{"compound": "delafossite copper scandium oxide", "space_group": "R-3m", "method": "B3LYP", "bulk modulus [GPa]": 140}
{"compound": "tetragonal CuGa2PS2", "space_group": "I-4m2", "method": "PBEsol", "formation energy [eV/atom]": -0.53}
{"compound": "ZrCr2B4", "space_group": "Immm", "method": "r2SCAN", "density [g/cm³]": 6.143, "mean distance to the nearest neighbour [Å]": 1.985, "lattice constant a [Å]": 3.045, "lattice constant b [Å]": 3.192, "lattice constant c [Å]": 13.26, "mean distance from the Zr site to its 12 nearest neighbours [Å]": 2.456}
{"compound": "monoclinic Ge2H12B2N2", "space_group": "P2_1/c", "method": "SCAN", "remark": "doubtful", "hole mass (harmonic mean over directions) [m_e]": 2.147}
{"compound": "monoclinic HfSn2S2Se4", "space_group": "Cm", "system": "+0.8% strain applied along the [010] axis", "method": "HSE06+D3", "lattice constant a [Å]": 14.31, "lattice constant b [Å]": 3.764, "lattice constant c [Å]": 8.937, "density [g/cm³]": 5.721, "mean distance to the nearest neighbour [Å]": 2.622, "shortest distance from Sn to its first shell of neighbours [Å]": 2.583}
{"compound": "triclinic YGaI2Cl2", "space_group": "P-1", "system": "-1% equibiaxial strain in (001)", "method": "r2SCAN+rVV10", "remark": "doubtful", "mean electron effective mass [m_e]": 1.41}
{"compound": "monoclinic ordered CdAlSi0.5Ge0.5O4F", "space_group": "C2", "system": "ε = -2.4% along [010], all other strain components zero", "method": "HSE06+BSE", "refractive index at 589 nm with excitons": 1.853}
{"compound": "orthorhombic intermetallic RuIr2Co", "space_group": "Pmmm", "system": "parallel spins", "method": "MS0", "density of states within about 0.4 eV of the Fermi level [states/eV per atom]": 0.814, "spin polarisation near the Fermi level [%]": 0.52, "largest spin moment on one atom [μB]": 1.749}
{"compound": "triclinic C6H14N4O4Se2", "space_group": "P-1", "method": "rVV10", "bulk modulus [GPa]": 13}
{"compound": "rhombohedral LaGaB2O6", "space_group": "R-3", "method": "PBEsol", "mean electron effective mass [m_e]": 1.46}
{"compound": "Lu2Bi4O9", "space_group": "C2/m", "method": "r2SCAN", "mean electron effective mass [m_e]": 1.08}
{"compound": "monoclinic titanium tantalum oxide (TiTaO4)", "space_group": "P2_1/c", "method": "N12", "density of states within about 0.4 eV of the Fermi level [states/eV per atom]": 0.447, "spin polarisation near the Fermi level [%]": 59.62, "largest spin moment on one atom [μB]": 0.744}